Simulation summary

Formula; Symmetry; Case; Theory; Drude plasma frequency from r2SCAN, SOC-corrected where applicable [eV]
Al₈Ir₇Os; No. 221; spin-orbit: if heavy; the bands' velocities (r2SCAN, with PBEsol's spin-orbit correction); 4.33
Sc4TaN5; Immm; -; the bands' velocities (r2SCAN, with PBEsol's spin-orbit correction); 4.48
Al₄IrCaAs₂; No. 166; spin-orbit: if heavy; the bands' velocities (r2SCAN, with PBEsol's spin-orbit correction); 2.94
Pt₂SbTe₂; No. 194; spin-orbit: if heavy; the bands' velocities (r2SCAN, with PBEsol's spin-orbit correction); 3.02
Ir₂PtNaO₆; No. 65; spin-orbit: if heavy; the bands' velocities (r2SCAN, with PBEsol's spin-orbit correction); 1.95
Hf₃LiN₄; No. 221; spin-orbit: if heavy; the bands' velocities (r2SCAN, with PBEsol's spin-orbit correction); 5.36
AlIrCa; No. 62; spin-orbit: if heavy; the bands' velocities (r2SCAN, with PBEsol's spin-orbit correction); 3.73
TcReV₂; No. 225; spin-orbit: if heavy; the bands' velocities (r2SCAN, with PBEsol's spin-orbit correction); 4.39
Hf2ZrB2C2; R3m; spin-orbit: if heavy; the bands' velocities (r2SCAN, with PBEsol's spin-orbit correction); 3.99
NbW4Ge2Si8; I4/mmm; spin-orbit: if heavy; the bands' velocities (r2SCAN, with PBEsol's spin-orbit correction); 2.98
ordered Hf₀.₇₅Zr₀.₂₅C; No. 221; spin-orbit: if heavy; the bands' velocities (r2SCAN, with PBEsol's spin-orbit correction); 3.18
BiYTe; No. 129; spin-orbit: if heavy; the bands' velocities (r2SCAN, with PBEsol's spin-orbit correction); 2.59
Sc₇As₄Te₃; No. 166; spin-orbit: if heavy; the bands' velocities (r2SCAN, with PBEsol's spin-orbit correction); 3.13
Ca2Au5Zn5; Pmmm; -; the bands' velocities (r2SCAN, with PBEsol's spin-orbit correction); 5.95
Re₂VTa₂; No. 139; spin-orbit: if heavy; the bands' velocities (r2SCAN, with PBEsol's spin-orbit correction); 4.75
ThB4; P4/mbm; spin-orbit: if heavy; the bands' velocities (r2SCAN, with PBEsol's spin-orbit correction); 4.87